Q: What does DFT (PBE) give for gold diantimonide (No. 205)?
A: The lattice parameter along the a axis is 6.777 Å.
In experiments on it, a = 6.659 Å (aurostibite).

Task: estimate the DFT (PBEsol) result for Ge substituting for Ga (site 2 of 3) in GaAlN2 (P3m1) (11.1% Ge).
Answer: lattice parameter along the a axis 3.153 Å, lattice constant c 15.36 Å, ⟨dNN⟩ (dopant site, 4-fold coordination) 1.910 Å and relative variation of the volume per atom 0.921 %

Task: estimate the DFT (PBEsol) result for tetragonal zircon BVO (No. 141).
Answer: lattice parameter along the a axis 7.303 Å, lattice constant c 6.412 Å, calculated density 6.290 g/cc, mean nearest-neighbour distance 1.828 Å and average distance from Bi to its 8 nearest neighbors 2.439 Å
In the lab, it shows a = 7.3, c = 6.457 Å (zircon) and a density of 6.25 g/cm³ (dreyerite, X-ray).

Q: What does DFT (PBE) give for the point defect Pt_Rh in RhCuAl4 (No. 97) (site fraction 1/4)?
A: The lattice parameter along the a axis is 6.064 Å, the lattice constant c is 5.024 Å, the ⟨dNN⟩ (dopant site, 10-fold coordination) is 2.606 Å and the relative variation of the volume per atom is 0.514 %.

Task: estimate the DFT (PBE) result for LGSe (No. 160).
Answer: lattice parameter along the a axis 4.058 Å, lattice constant c 20.41 Å, calculated density 4.015 g/cc, mean nearest-neighbour distance 2.413 Å and average distance from Ga to its 4 nearest neighbors 2.516 Å
Experimentally, LiGaSe2 (Pna21) has a density of 4.24 g/cm³ (single crystal, calculated from X-ray cell).

Task: estimate the rVV10 result for the point defect Sn_Sb in GaGe2SbTe5 (No. 156) (site fraction 1/4).
Answer: lattice parameter along the a axis 4.269 Å, lattice constant c 17.03 Å, ⟨dNN⟩ (dopant site, 6-fold coordination) 3.159 Å and relative variation of the volume per atom -0.239 %

Task: estimate the DFT (PBEsol) result for a substitutional vanadium impurity at the tungsten site (site 2 of 2) in W3MoO12 (No. 25) (site fraction 1/6).
Answer: lattice parameter along the a axis 5.278 Å, lattice parameter b 10.54 Å, lattice constant c 3.974 Å, ⟨dNN⟩ (dopant site, 5-fold coordination) 1.823 Å and relative variation of the volume per atom -0.584 %

Task: estimate the PBE+D3(BJ) result for Bi substituting for S (site 2 of 6) in HfZrSnS6 (P3m1) (1 in 24).
Answer: lattice parameter along the a axis 3.629 Å, lattice constant c 17.69 Å, ⟨dNN⟩ (dopant site, 3-fold coordination) 3.001 Å and relative variation of the volume per atom 2.114 %

Task: estimate the DFT (PBEsol) result for zinc indium telluride (No. 82).
Answer: lattice parameter along the a axis 6.102 Å and lattice constant c 12.31 Å
As measured, it has a = 6.122, c = 12.24 Å (defect chalcopyrite, 298 K).

Q: What does DFT (PBEsol) give for the point defect Hf_Zr in ZrSiC2 (No. 160) (site fraction 1/7)?
A: The lattice parameter along the a axis is 3.286 Å, the lattice constant c is 16.86 Å, the ⟨dNN⟩ (dopant site, 4-fold coordination) is 2.126 Å and the relative variation of the volume per atom is -0.216 %.

Task: estimate the DFT (PBEsol) result for Zr2Fe3Ga (No. 194).
Answer: lattice parameter along the a axis 4.951 Å and lattice constant c 8.052 Å

Task: estimate the DFT (PBEsol) result for cubic Laves phase LaAl2 (Fd-3m).
Answer: lattice parameter along the a axis 8.066 Å, calculated density 4.882 g/cc, mean nearest-neighbour distance 3.016 Å and average distance from Al to its 6 nearest neighbors 2.852 Å
Experimentally, it has a = 8.18 Å (C15 (Cu2Mg type), diffraction) and a density of 4.74 g/cm³ (X-ray density).

Task: estimate the PBE+D3(BJ) result for WSTe (No. 187) (at a (0001) biaxial strain of -1.2%).
Answer: lattice parameter along the a axis 3.271 Å and lattice constant c 13.03 Å

Q: What does DFT (PBEsol) give for lutetium (No. 194)?
A: The lattice parameter along the a axis is 3.446 Å, the lattice constant c is 5.353 Å, the calculated density is 10.56 g/cc, the mean nearest-neighbour distance is 3.335 Å and the minimum distance between any two atoms is 3.335 Å.
Experiment gives Lu (P63/mmc) a = 3.505, c = 5.549 Å (hcp, 297 K) and a density of 9.85 g/cm³ (at STP).

Q: What does DFT (PBE) give for NbSiC2 (No. 160)?
A: The lattice parameter along the a axis is 3.208 Å and the lattice constant c is 16.69 Å.

Q: What does DFT (PBEsol) give for TiNbCo6 (No. 123)?
A: The lattice parameter along the a axis is 3.556 Å, the lattice constant c is 7.095 Å, the calculated density is 9.152 g/cc, the mean nearest-neighbour distance is 2.497 Å and the average distance from Nb to its 12 nearest neighbors is 2.526 Å.

Q: What does DFT (r2SCAN) give for Ge substituting for Si (next to 2 Ni, 4 Pt and 5 Si) in PtNiSi2 (Pm) (16.7% Ge)?
A: The lattice parameter along the a axis is 4.868 Å, the lattice parameter b is 3.327 Å, the lattice constant c is 9.840 Å, the ⟨dNN⟩ (dopant site, 11-fold coordination) is 2.726 Å and the relative variation of the volume per atom is 1.937 %.

Task: estimate the DFT (PBEsol) result for WV2MoO10 (No. 81).
Answer: lattice parameter along the a axis 6.617 Å, lattice constant c 4.392 Å, calculated density 4.678 g/cc, mean nearest-neighbour distance 1.731 Å and ⟨dNN⟩ for V 1.607 Å

Q: What does DFT (PBEsol) give for NbWC (No. 156)?
A: The lattice parameter along the a axis is 3.078 Å, the lattice constant c is 4.754 Å, the calculated density is 12.29 g/cc, the mean nearest-neighbour distance is 2.133 Å and the minimum distance between any two atoms is 2.116 Å.

Q: What does DFT (PBE) give for Si substituting for N (next to 2 In and 4 Sc) in YSc2In2N5 (Immm) (4% Si)?
A: The lattice parameter along the a axis is 3.342 Å, the lattice parameter b is 4.758 Å, the lattice constant c is 16.65 Å, the ⟨dNN⟩ (dopant site, 6-fold coordination) is 2.568 Å and the relative variation of the volume per atom is 3.442 %.

Task: estimate the DFT-LDA result for GeSi2N4 (No. 11).
Answer: lattice parameter along the a axis 7.711 Å, lattice parameter b 2.955 Å, lattice constant c 7.749 Å, calculated density 4.000 g/cc, mean nearest-neighbour distance 1.742 Å and β (conventional cell) 119.6 °

Q: What does DFT (PBE) give for the point defect S_N (next to 3 Al and 1 Sc) in ScAlN2 (No. 156) (site fraction 1/18)?
A: The lattice parameter along the a axis is 3.366 Å, the lattice constant c is 5.312 Å, the ⟨dNN⟩ (dopant site, 4-fold coordination) is 2.417 Å and the relative variation of the volume per atom is 3.568 %.

Q: What does DFT (PBE) give for TiTaAl6 (No. 123)?
A: The lattice parameter along the a axis is 3.844 Å and the lattice constant c is 8.616 Å.

Task: estimate the DFT (PBEsol) result for the point defect B_Si (site 2 of 2) in SnSi3Ge4 (No. 25) (site fraction 1/12).
Answer: lattice parameter along the a axis 3.969 Å, lattice parameter b 7.974 Å, lattice constant c 5.648 Å, ⟨dNN⟩ (dopant site, 4-fold coordination) 2.124 Å and relative variation of the volume per atom -2.793 %